DFT results

Q: What does r2SCAN+D3(BJ) give for CdZn4Se2Te3 (R3m)?
A: The ΔH_f is -0.62 eV/atom.

Task: estimate the DFT (LDA) result for TaTi3S4Se4 (P3m1) (remark: doubtful: it includes the strain energy of another functional's geometry).
Answer: ΔH_f -1.08 eV/atom

Q: What does DFT-PBEsol give for Ti2Ru4RhAl3 (P4mm)?
A: The ΔH_f is -0.79 eV/atom.

Task: estimate the DFT (r2SCAN) result for Sc3In2Al2N7 (R-3m).
Answer: ΔH_f -1.24 eV/atom